First-principles data

Crystal  Case  Functional  Remark  Energy of the crystal that it was cut from relative to the bulk monoclinic (P21/c) phase [meV per cation]
slab model of the orthorhombic Pca21 Hf0.5Zr0.5O2 (100) surface (free-standing, 4 cation layers)  polar axis along c, alternating Hf and Zr planes, clean surfaces  r2SCAN+rVV10  not checked against measurements  38.7
a free-standing (001) film of 6 cation layers cut from tetragonal (P42/nmc) HfO2  indexed on a 3.6 × 3.6 × 5.2 Å cell, with 1 × (3 O replaced by 2 N) on each face per 25 Å² cell  HSE06 on r2SCAN+rVV10 geometries  not checked against measurements  154.7